{"formula": "cubic Pb2ScTaO6", "sg": "Fm-3m", "xc": "hybrid DFT (HSE06)", "theoretical least direct gap [eV]": 3.65}
{"formula": "VTiLiO4", "sg": "No. 31", "xc": "r2SCAN+U", "formation energy [eV/atom]": -2.82}